Computed values

crystal; space group; case; theory; remark; result
orthorhombic GeTaTe4; Cmc21; -; LDA; -; DOS near EF (about ±0.4 eV) 0.415 states/eV per atom
monoclinic CoFe3Li4O8; C2/m; neutral Li_{Fe} (site 2 of 2), 32-site supercell; HSE06; doubtful: the cells may be in different spin or electronic states, so their differences needn't come from the stated change; "DOS near EF (about ±0.4 eV) 0.003 states/eV per atom; M_tot per cell 7 μ_B; largest on-site spin moment 1.331 μ_B"
TaW2; I4/mmm; -; LDA; -; DOS near EF (about ±0.4 eV) 0.420 states/eV per atom
hexagonal Ir2Sn3Ti3; P-62m; -; LDA; -; DOS near EF (about ±0.4 eV) 0.754 states/eV per atom
tetragonal CaGeTa; P4/nmm; neutral Vac_{Ta}, 24-site supercell; r2SCAN+SOC; -; DOS near EF (about ±0.4 eV) 0.642 states/eV per atom
PdCu4Ni2; P-1; -; r2SCAN+rVV10; -; DOS near EF (about ±0.4 eV) 0.876 states/eV per atom
tetragonal CaLa2Zn; P4/mmm; neutral La_{i}, 32-site supercell; r2SCAN+D3(BJ); -; DOS near EF (about ±0.4 eV) 1.068 states/eV per atom
tetragonal InPSr; P4/nmm; -; r²SCAN; -; "DOS near EF (about ±0.4 eV) 0.244 states/eV per atom; VRH shear modulus G 26.16 GPa; isotropic Young's modulus in the Voigt–Reuss–Hill (VRH) scheme 64.00 GPa; stiffness matrix element C11 74.93 GPa; stiffness matrix element C12 30.31 GPa; stiffness matrix element C13 11.59 GPa"
Mg3ZnAl3; P63/m; Hg substituting for Al, 1 in 12; TM; doubtful; DOS near EF (about ±0.4 eV) 0.362 states/eV per atom
tetragonal Al2Mo5Ru; P-4m2; Ge_{Al}, site fraction 1/8; HSEsol; -; DOS near EF (about ±0.4 eV) 0.430 states/eV per atom
tetragonal ordered W0.5Mo2.5Al; P-4m2; -; r2SCAN+SOC; -; DOS near EF (about ±0.4 eV) 0.420 states/eV per atom
ScZr3Rh12; P4/mmm; W substituting for Zr (site 2 of 2), 1 in 6; GAM; -; DOS near EF (about ±0.4 eV) 0.932 states/eV per atom
rock-salt CNb; -; In_{Nb}, site fraction 1/16; TM; -; DOS near EF (about ±0.4 eV) 0.368 states/eV per atom
trigonal Al6CuPt3; P3m1; neutral B_{i}, 40-site supercell; HSE06; -; DOS near EF (about ±0.4 eV) 0.151 states/eV per atom
monoclinic C5V2Zr3; C2/m; N_{C} (next to 3 V and 3 Zr), site fraction 1/15; HISS; doubtful: the cell isn't fully relaxed; DOS near EF (about ±0.4 eV) 0.193 states/eV per atom
tetragonal C8MoSi7; I-4m2; Sb_{Si} (site 1 of 2), site fraction 1/14; optB88-vdW; -; "DOS near EF (about ±0.4 eV) 0.281 states/eV per atom; M_tot per cell 0.001 μ_B; largest on-site spin moment 0.001 μ_B"